Computed values

HfSnO4 (P21/c), +1% uniaxial strain along [001] by PBEsol -> static dielectric constant 18.6
ordered Sc0.5Ga0.5N (R-3m), fixed ScAlN2 cell by PBEsol -> static dielectric constant 36.1
YAl2InN4 (P2/m) by PBEsol -> static dielectric constant 32.8
delafossite copper scandium oxide (R-3m) by PBEsol -> static dielectric constant 13.5
CdBeSSe (P3m1) by PBEsol (remark: doubtful) -> static dielectric constant 10.0
ordered Ge1.5Si1.5N4 (R-3m) by PBEsol -> static dielectric constant 13.3
rubidium sodium titanium fluoride RbNaTiF6 (F-43m) by PBE -> static dielectric constant 5.9
Al2PAs (P-4m2) by PBEsol -> static dielectric constant 11.0
gallium aluminum nitride GaAl2N3 (Immm), biaxially strained by -2% in the (001) plane by PBE -> static dielectric constant 24.7
ordered Hf0.75Zr0.25O2 (P-42m), uniaxial [001] strain of -3%, laterally clamped by r2SCAN -> static dielectric constant 50.4
gallium aluminum arsenide GaAl2As3 (P3m1), uniaxial [1-100] strain of +1.6%, laterally clamped by PBEsol (remark: doubtful) -> static dielectric constant 13.3
alpha-cesium chloride (Pm-3m) by PBE+D3(BJ) -> static dielectric constant 8.3 [measured: static permittivity 6.95]